{"formula": "BaSr2Fe2N4", "sg": "#71", "xc": "DFT-r2SCAN", "mean Ba Bader volume [Å³]": 27.2, "mean Sr Bader volume [Å³]": 18.5, "mean Fe Bader volume [Å³]": 17.2, "mean N Bader volume [Å³]": 17.5}